Within DFT-r2SCAN, the rubidium cadmium fluoride RbCd2F6 [P-31m] is found to have a mean Bader atomic volume of rubidium of 28.1 Å3, a mean Bader atomic volume of cadmium of 13.9 Å3 and a mean Bader atomic volume of fluorine of 17.6 Å3.
Within r2SCAN+rVV10, GeOSe [C2] is found to have a mean Bader atomic volume of germanium of 11.6 Å3, a mean Bader atomic volume of oxygen of 17.6 Å3 and a mean Bader atomic volume of selenium of 36.0 Å3.
C12H11I2N2ORh [P-1] was studied in r2SCAN+rVV10, where its mean Bader atomic volume of nitrogen equals 11.6 Å3, its mean Bader atomic volume of hydrogen equals 6.4 Å3, its mean Bader atomic volume of rhodium equals 14.0 Å3, its mean Bader atomic volume of carbon equals 10.5 Å3, its mean Bader atomic volume of oxygen equals 19.3 Å3 and its mean Bader atomic volume of iodine equals 49.6 Å3.
Within DFT-r2SCAN, Ag13(AsO4)3I4 [P21/m] is found to have a mean Bader atomic volume of silver of 19.9 Å3, a mean Bader atomic volume of arsenic of 7.9 Å3, a mean Bader atomic volume of oxygen of 14.0 Å3 and a mean Bader atomic volume of iodine of 34.6 Å3.